Task: estimate the r2SCAN+rVV10 result for the reaction WF5* → WF4* + F* (further dissociation; following WF6 → WF5* + F*; the grafted W is bonded to one Pt of the surface) on adsorbate-free Pt(111) (A = 1.07 nm² per surface cell) (remark: its electronic state is in doubt).
Answer: net charge of the reacting Pt atom from Bader analysis of the transition state 0.30 e, net charge of the reacting W atom from Bader analysis of the transition state 2.81 e and net charge of the reacting F atom from Bader analysis of the transition state -0.58 e